{"compound": "YFe5Al7", "space_group": "Imm2", "method": "r2SCAN meta-GGA", "spin polarisation of the current, negative for the minority spin [%]": 22, "lowest plasma frequency of any direction [eV]": 2.31, "highest plasma frequency of any direction [eV]": 3.75, "resistivity times mean free path [10⁻¹⁶ Ω m²]": 22.0, "resistivity times mean free path, along the best axis [10⁻¹⁶ Ω m²]": 15.9, "resistivity times mean free path, along the worst axis [10⁻¹⁶ Ω m²]": 34.6}